rhombohedral bismuth, +1.6% biaxial strain in the (11-20) plane; LDA; DOS near E_F (about ±0.2 eV): 0.094 states/eV per atom